{"formula": "baddeleyite-type HfO2", "case": "C incorporated on the O sublattice adjacent to Mg incorporated on the Hf sublattice, charge +2, on the O site with 3 Hf at 2.04 to 2.14 Å", "xc": "r2SCAN", "remark": "such values missed their lab check", "initial-state O 1s core-level binding energy shift relative to the pristine crystal for an atom 1.5 Å from the defect center [eV]": 2.54, "initial-state O 1s core-level binding energy shift relative to the pristine crystal for an atom 1.7 Å from the defect center [eV]": 2.64, "initial-state O 1s core-level binding energy shift relative to the pristine crystal for an atom 2.3 Å from the defect center [eV]": 0.35, "initial-state O 1s core-level binding energy shift relative to the pristine crystal for an atom 2.7 Å from the defect center [eV]": 0.04, "initial-state O 1s core-level binding energy shift relative to the pristine crystal for an atom 3.0 Å from the defect center [eV]": -0.07, "initial-state O 1s core-level binding energy shift relative to the pristine crystal for an atom 3.1 Å from the defect center [eV]": 0.66}